ZnK2SiSe4 in I-4 by r2SCAN+rVV10 → magnetic moment 0.00 μB/atom
TlHg2AuRa4 in R-3m by DFT (PBEsol) → theoretical density 9.74 g cm⁻³, total density of states (TDOS) at EF 0.68 per eV per atom
ZnMgCa in Pnma by DFT (PBEsol) → formation energy per atom -0.19 eV atom⁻¹
CaAs9 in R-3m by r2SCAN meta-GGA → integrated solar absorptance A_sol of an optically flat surface 18 %, plasmonic FOM (−Re ε/Im ε) at 633 nm 0.94, R(633 nm) 82 %, daylight transmittance at a film thickness of 10 nm 6 %, reflectance difference between polarizations at 633 nm 5 points, avg. imaginary dielectric constant from band-to-band transitions (800–2500 nm) 119.1
Li2SiF6 in Immm by r2SCAN+rVV10 → theoretical density 2.24 g cm⁻³, energy relative to competing phases 52 meV atom⁻¹, atomisation energy per atom 4.86 eV atom⁻¹ [experimental value: Li2SiF6 (hexagonal, P321): density 2.8 g/cm³]
Bi2WSiO8 in I-4 by r2SCAN meta-GGA → maximum zone-center phonon frequency without the nonanalytic correction 914 cm-1
BeIr2YSi in I4mm by DFT (PBEsol) → average volume per atom 15.4 Å³/atom
KBr3 (potassium tribromide) in Pnnm by r2SCAN+rVV10 → theoretical density 3.46 g cm⁻³, energy relative to competing phases 15 meV atom⁻¹, atomisation energy per atom 2.36 eV atom⁻¹